First-principles data

fluorine substituting for oxygen in amorphous indium zinc oxide with In:Zn = 5:1, at an O site originally bonded to In at 2.10 Å, In at 2.11 Å, In at 2.15 Å by r2SCAN (remark: a learned potential made the glass; not checked against measurements; one site in one model; may include the glass's own relaxation; the ion has left its site, so it's more like an interstitial near a neutral vacancy; in a larger cell the conduction band may take its electrons) => (+/-) transition level below the conduction band -1.45 eV
F on O's site in amorphous In-Ga-Zn oxide (In:Ga:Zn = 2:1:1), at an O site originally bonded to Ga at 1.79 Å, Zn at 1.93 Å, In at 2.08 Å by DD-PBE0 (remark: a learned potential made the glass; not checked against measurements; one site in one model) => (+/-) transition level below the conduction band -0.95 eV
interstitial oxygen in amorphous indium gallium zinc oxide (In:Ga:Zn = 4:1:1), at a site where it rests at charge 0 as a peroxide ion, with O bonded to In at 2.10 Å, In at 2.37 Å, and O bonded to In at 2.23 Å, In at 2.28 Å by HSE06 (remark: a learned potential made the glass; not checked against measurements, and a related check on crystals missed; the RPA puts such levels lower in energy; one site in one model) => (0/2-) transition level below the conduction band 0.93 eV
interstitial H in amorphous In-Ga-Zn oxide (In:Ga:Zn = 3:1:2), 168-atom sample no. 5 by r2SCAN (remark: a learned potential made the glass; not checked against measurements; the RPA puts such levels lower in energy) => Ec − E(+1/-1) between the ground-state sites of the two charge states (q = -1: hydride only) -1.16 eV
interstitial H in a-InGaZnO4 at a reduced density of 5.53 g/cm³, mean over sites by HSE06 (remark: a learned potential made the glass; not checked against measurements; the RPA puts such levels lower in energy; some of its traps are shallow in r2SCAN, and may ionise in a larger cell) => (+/-) transition level below the conduction band -0.47 eV, Ec − E(+1/-1), both charge states taken after any downhill hop -0.49 eV
fluorine substituting for oxygen in amorphous indium gallium oxide with In:Ga = 1:5, at an O site originally bonded to Ga at 1.82 Å, Ga at 1.85 Å, In at 2.13 Å by HISS (remark: a learned potential made the glass; not checked against measurements; one site in one model; includes a lasting rearrangement of the glass) => (+/-) transition level below the conduction band -0.09 eV
interstitial H in amorphous In-Zn oxide (In:Zn = 1:2), 156-atom sample no. 7 by HISS (remark: a learned potential made the glass; not checked against measurements; corrected for the glass's own relaxation) => Ec − E(+1/-1) between the ground-state sites of the two charge states (q = -1: hydride only) -0.64 eV, thermodynamic (+1/-1) level measured downwards from the conduction band minimum, with the site optimized separately for each charge state -0.40 eV
peroxide-type STH defect (q = +2) in a-InGaZnO (In/Ga/Zn = 4/2/3), on atoms within a few Å of an O site at the top of the valence band, originally bonded to Zn at 1.93 Å, Zn at 2.02 Å, In at 2.06 Å by HSE06 (remark: a learned potential made the glass; not checked against measurements, and a related check on crystals missed; one site in one model) => (2+/0) transition level below the conduction band 1.43 eV, (2+/0) transition level above the valence band 0.81 eV
O-site vacancy in amorphous quaternary In–Ga–Zn–O, In:Ga:Zn = 1:4:1, 174-atom sample no. 7 by HISS (remark: a learned potential made the glass; not checked against measurements) => thermodynamic (+2/0) level measured downwards from the conduction band minimum, with the site optimized separately for each charge state 0.38 eV
chlorine substituting for oxygen in amorphous gallium zinc oxide with Ga:Zn = 1:2, at an O site originally bonded to Ga at 1.83 Å, Ga at 1.85 Å, Zn at 1.99 Å by HSE06 (relaxed in HSE06) (remark: a learned potential made the glass; not checked against measurements; one site in one model; includes a lasting rearrangement of the glass) => (+/-) transition level below the conduction band -0.68 eV
fluorine substituting for oxygen in amorphous indium gallium oxide with In:Ga = 1:2, at an O site originally bonded to Ga at 1.79 Å, Ga at 1.83 Å by r2SCAN (remark: a learned potential made the glass; not checked against measurements; one site in one model) => (+/-) transition level below the conduction band -0.17 eV
interstitial O in amorphous In-Ga-Zn oxide (In:Ga:Zn = 2:1:3), at a site where it rests at charge 0 as a peroxide ion, with O bonded to Zn at 1.99 Å, Zn at 2.01 Å, Zn at 2.41 Å, and O bonded to Zn at 2.05 Å, Zn at 2.18 Å, In at 2.27 Å by r2SCAN (remark: a learned potential made the glass; not checked against measurements, and a related check on crystals missed; the RPA puts such levels lower in energy; one site in one model; includes a lasting rearrangement of the glass) => (0/2-) transition level below the conduction band 0.39 eV
N on O's site in amorphous In-Ga-Zn oxide (In:Ga:Zn = 1:1:2), at an O site originally bonded to Zn at 1.97 Å, In at 2.12 Å, In at 2.17 Å, In at 2.30 Å by r2SCAN (remark: a learned potential made the glass; not checked against measurements, and a related check on crystals missed; the RPA puts such levels lower in energy; one site in one model) => (+/-) transition level below the conduction band 0.77 eV
an O vacancy in amorphous Ga-Zn oxide (Ga:Zn = 1:5), 150-atom sample no. 6 by DD-PBE0 (remark: a learned potential made the glass; not checked against measurements; corrected for the glass's own relaxation) => thermodynamic (+2/0) level measured downwards from the conduction band minimum, with the site optimized separately for each charge state 0.37 eV
fluorine substituting for oxygen in amorphous gallium zinc oxide with Ga:Zn = 2:1, at an O site originally bonded to Ga at 1.85 Å, Ga at 2.03 Å, Zn at 2.12 Å, Zn at 2.15 Å by HISS (remark: a learned potential made the glass; not checked against measurements; one site in one model; includes a lasting rearrangement of the glass) => (+/-) transition level below the conduction band -0.24 eV
interstitial hydrogen in amorphous indium gallium zinc oxide (In:Ga:Zn = 2:1:2), mean over sites by HISS (remark: a learned potential made the glass; not checked against measurements; some of its traps are shallow in r2SCAN, and may ionise in a larger cell) => (+/-) transition level below the conduction band -0.53 eV, Ec − E(+1/-1), both charge states taken after any downhill hop -0.53 eV
interstitial O in amorphous In-Ga-Zn oxide (In:Ga:Zn = 5:1:3), at a site where it rests at charge 0 as a peroxide ion, with O bonded to Ga at 1.92 Å, In at 2.46 Å, In at 2.61 Å, and O bonded to Zn at 2.11 Å, In at 2.15 Å by HSE06 (remark: a learned potential made the glass; not checked against measurements, and a related check on crystals missed; the RPA puts such levels lower in energy; one site in one model) => (0/2-) transition level below the conduction band 0.76 eV
O-vacancy defect in an a-In-Zn-O film composition of In:Zn = 2:1 (atomic), mean over 3 sites with 4 In around the O site by HSE06 (remark: a learned potential made the glass; not checked against measurements; the RPA puts such levels lower in energy; leaves out sites that trap nothing; some of its traps are shallow in r2SCAN, and may ionise in a larger cell) => (2+/0) transition level below the conduction band -0.55 eV, Ec − E(+2/0), both charge states taken after any downhill hop -0.72 eV, E_CBM − E(+2/0) with both charge states at the same site -0.36 eV
interstitial oxygen in amorphous indium gallium zinc oxide (In:Ga:Zn = 5:1:6), at a site where it rests at charge 0 as a peroxide ion, with O bonded to Zn at 2.05 Å, Zn at 2.16 Å, In at 2.22 Å, and O bonded to Zn at 1.94 Å, Zn at 2.24 Å, In at 2.32 Å, Zn at 2.46 Å by DD-PBE0 (remark: a learned potential made the glass; not checked against measurements, and a related check on crystals missed; one site in one model) => (0/2-) transition level below the conduction band 1.01 eV, (0/2-) transition level above the valence band 1.85 eV
nitrogen substituting for oxygen in amorphous indium gallium oxide with In:Ga = 1:1, at an O site originally bonded to Ga at 1.82 Å, In at 2.03 Å, Ga at 2.11 Å by HSE06 (relaxed in HSE06) (remark: a learned potential made the glass; not checked against measurements, and a related check on crystals missed; one site in one model; includes a lasting rearrangement of the glass) => (+/0) donor level below the conduction band 0.51 eV, (0/-) acceptor level below the conduction band 1.02 eV, (+/-) transition level above the valence band 2.06 eV, (+/0) donor level above the valence band 2.32 eV, (0/-) acceptor level above the valence band 1.80 eV
vacancy of B beside an adatom of H in free-standing monolayer h-BN by dielectric-dependent range-separated hybrid r2SCAN (remark: the conduction band edge is a weakly bound state; an unsure charge correction; such values missed their lab check) => (-/2-) double acceptor level below the conduction band 0.80 eV
peroxide-type STH defect (q = +2) in a-InGaZnO (In/Ga/Zn = 1/3/6), on atoms within a few Å of an O site at the top of the valence band, originally bonded to Zn at 1.87 Å, Zn at 1.91 Å, Zn at 1.92 Å by r2SCAN (remark: a learned potential made the glass; not checked against measurements, and a related check on crystals missed; one site in one model; the holes would rather be in the valence band) => (2+/0) transition level below the conduction band 1.87 eV, (2+/0) transition level above the valence band -0.68 eV
O-site vacancy in amorphous quaternary In–Ga–Zn–O, In:Ga:Zn = 1:3:2, 168-atom sample no. 4 by HISS (remark: a learned potential made the glass; not checked against measurements; corrected for the glass's own relaxation) => thermodynamic (+2/0) level measured downwards from the conduction band minimum, with the site optimized separately for each charge state 0.42 eV
interstitial O2 molecule in 2:3:1 amorphous In-Ga-Zn oxide (ratio In:Ga:Zn), at a site beside a void where it rests at charge 0 as a triplet O2 molecule, with O bonded to no metal, and O bonded to no metal by HSE06 (remark: a learned potential made the glass; not checked against measurements, and a related check on crystals missed; one site in one model) => (0/2-) transition level below the conduction band 0.65 eV
single N-for-O substitution in amorphous-phase Ga2O3, at an O site originally bonded to Ga at 1.83 Å, Ga at 1.91 Å, Ga at 1.92 Å by HSE06 (remark: a learned potential made the glass; not checked against measurements, and a related check on crystals missed; a single hole may be bound too weakly; one site in one model) => (+/0) donor level below the conduction band 2.10 eV, (0/-) acceptor level below the conduction band 1.41 eV, (+/0) donor level above the valence band 1.33 eV, (0/-) acceptor level above the valence band 2.02 eV
O interstitial in an amorphous In-Zn mixed oxide (In:Zn = 1:1 by moles of metal), at a site where it rests at charge 0 as a peroxide ion, with O bonded to Zn at 1.99 Å, Zn at 2.16 Å, In at 2.21 Å, and O bonded to Zn at 2.12 Å, Zn at 2.19 Å, In at 2.30 Å by HISS (remark: a learned potential made the glass; not checked against measurements, and a related check on crystals missed; one site in one model) => (0/2-) transition level below the conduction band 0.97 eV, (0/2-) transition level above the valence band 1.98 eV
single N-for-O substitution in amorphous-phase In2O3, at an O site originally bonded to In at 2.12 Å, In at 2.15 Å, In at 2.17 Å, In at 2.47 Å by HSE06 (relaxed in HSE06) (remark: a learned potential made the glass; not checked against measurements, and a related check on crystals missed; one site in one model; includes a lasting rearrangement of the glass) => (+/0) donor level below the conduction band -0.17 eV, (+/-) transition level above the valence band 1.95 eV, (+/0) donor level above the valence band 2.27 eV
nitrogen substituting for oxygen in amorphous indium gallium oxide with In:Ga = 3:1, at an O site originally bonded to Ga at 1.85 Å, In at 2.17 Å, In at 2.31 Å, In at 2.32 Å by HSE06 (relaxed in HSE06) (remark: a learned potential made the glass; not checked against measurements, and a related check on crystals missed; the RPA puts such levels lower in energy; one site in one model; includes a lasting rearrangement of the glass) => (+/-) transition level below the conduction band 0.68 eV
one Cl atom replacing one O atom in amorphous In-Ga-Zn oxide (In:Ga:Zn atomic ratio 1:1:4), at an O site originally bonded to Ga at 1.84 Å, Zn at 1.99 Å, In at 2.18 Å, Zn at 2.25 Å by r2SCAN (remark: a learned potential made the glass; not checked against measurements; one site in one model; in a larger cell the conduction band may take its electrons) => (+/-) transition level below the conduction band -0.60 eV
F on O's site in amorphous In-Ga-Zn oxide (In:Ga:Zn = 3:1:1), at an O site originally bonded to In at 2.06 Å, In at 2.06 Å, In at 2.17 Å by HSE06 (remark: a learned potential made the glass; not checked against measurements; one site in one model) => (+/-) transition level below the conduction band -0.40 eV
one N atom replacing one O atom in amorphous In-Ga-Zn oxide (In:Ga:Zn atomic ratio 1:2:1), mean over sites by HISS (remark: a learned potential made the glass; not checked against measurements, and a related check on crystals missed) => (+/-) transition level below the conduction band 1.42 eV, (+/-) transition level above the valence band 2.26 eV
one N atom replacing one O atom in amorphous In-Ga-Zn oxide (In:Ga:Zn atomic ratio 3:2:1), at an O site originally bonded to Ga at 1.84 Å, In at 2.08 Å, In at 2.11 Å by r2SCAN (remark: a learned potential made the glass; not checked against measurements, and a related check on crystals missed; the RPA puts such levels lower in energy; one site in one model) => (+/-) transition level below the conduction band 0.23 eV